First-principles data

DFT-PBEsol run on BaCe2O4 (space group Cmcm) finished: magnetic moment = 0.2 Bohr magnetons per atom
PBEsol+SOC run on Cs2LiCrF6 (space group P-3m1) finished: magnetic moment = 0.3 Bohr magnetons per atom
DFT-r2SCAN run on CoCu (space group R-3m) finished: magnetic moment = 0.9 Bohr magnetons per atom
DFT-PBEsol run on L12 PtNi3, -1% biaxial strain parallel to (111) (remark: doubtful) finished: magnetic moment = 0.6 Bohr magnetons per atom [experiment: unstrained PtNi3 (Cu3Au type, Pm-3m): saturation moment per atom = 0.415 μB (0 K, ordered state)]
HSE06+D3(BJ) run on VPtS3Se (space group P3m1), ferromagnetic order finished: magnetic moment = 0.2 Bohr magnetons per atom
HISS run on dysprosium oxyfluoride (DyOF) (space group R-3m) finished: magnetic moment = 1.7 Bohr magnetons per atom
DFT-r2SCAN run on FeNi5 (space group Cmmm), +4.5% strain along the [001] axis, no transverse cell relaxation finished: magnetic moment = 1.1 Bohr magnetons per atom
DFT-HSE06 run on Mg4NiO5 (space group C2/m), ferromagnetic alignment finished: magnetic moment = 0.2 Bohr magnetons per atom
vdW-DF2 run on RhCoPtAl (space group Pmmm), spins parallel (remark: doubtful: it relaxed to a cell whose proportions differ from the given one's by over 8%) finished: magnetic moment = 0.6 Bohr magnetons per atom
DFT-PBEsol run on SrMn7O12 (space group Im-3), -3% biaxial strain parallel to (001) finished: magnetic moment = 1.3 Bohr magnetons per atom
DFT-PBEsol run on VPtGa (space group Cmcm), uniaxial strain ε = -3% along [010] finished: magnetic moment = 0.0 Bohr magnetons per atom
RS-DDH run on MnC18N5H16O4 (space group P-1), uniaxial strain ε = +3% along [001] finished: magnetic moment = 0.1 Bohr magnetons per atom